Simulation summary

Compound  Symmetry  Method  Result
Na$_{3}$HS  #221  rev-vdW-DF2  density 2.00 g/cm³; energy above competing phases 56 meV/atom
IrCuBe2  P4/mmm  DFT-r2SCAN  density 10.91 g/cm³; energy above competing phases 39 meV/atom; cohesive energy 5.07 eV/atom; states at Fermi level 0.18 per eV per atom